At the r2SCAN+SOC level, BaCu4P2 (C2/m) shows a mean density of states in a window of roughly ±0.2 eV centred on E_F of 0.356 states/eV per atom.
At the hybrid DFT (HSE06) level, Na substituting for Sn in rutile SnO2 (P42/mnm) (12.5% Na) shows a theoretical HOMO-LUMO energy gap ΔE_HL of 0.280 eV, a total spin moment per cell of 3 Bohr magnetons and a maximum spin magnetic moment on a single atom of 0.507 Bohr magnetons.
At the DFT (PBEsol) level, neutral platinum on the vanadium site (site 2 of 5) in orthorhombic As1 Pt3 V12 (Pmmm) (32-atom simulation cell, with respect to the elemental phases) shows a ΔE_f of -0.1 eV.
According to vdW-DF2, monoclinic Au1 Cu3 V2 (Pm) (remark: doubtful: it includes the strain energy of another functional's geometry) has a ΔE_mix vs. Cmcm VAu2 and Cmcm VCu2 of 17.68 meV atom⁻¹.
At the HISS level, a (010)-oriented film of Ni2 Sn1 Y2 (t ≈ 11 Å, outermost Ni atoms replaced with Au) shows a work function Φ of 4.1 eV.
At the LDA+U level, Ca2MnBr6 (C2/m) shows a maximum spin magnetic moment on a single atom of 4.603 Bohr magnetons.
At the DFT (PBEsol) level, the (100) surface of CuIn5 (I4/mcm) (3.5 Å film) (remark: doubtful) shows a mean density of states in a window of roughly ±0.2 eV centred on E_F of 0.439 states/eV per atom.
At the DFT (r2SCAN) level, Zn2GeSiN4 (I-42m) shows a lattice constant a of 4.309 Å and a unit-cell parameter c of 9.227 Å.
At the DFT (r2SCAN) level, a tin-on-germanium substitution in tetragonal As4 Cd1 Ge1 In2 (I-42m) (substituted fraction x = 1/4) shows a lattice constant a of 6.076 Å, a unit-cell parameter c of 11.82 Å, an avg. dopant–NN distance (4 neighbors) of 2.603 Å and a per-atom volume change ΔV/V_0 of 1.457 %.
According to DFT (PBEsol), Ru2PdNiSiGe3 (Cm) has an E_f of -0.4 eV/atom.
According to SevenNet-l3i5 (machine-learned potential), tetragonal Al1 Co2 Sb1 Ta2 (I-42d) has an incompressibility of 151 GPa.
According to DFT (r2SCAN), a (11-20) slab of trigonal Cd3 S1 Te2 (P3m1) (11.1 Å thick layer) has a theoretical direct band gap of 1.632 eV.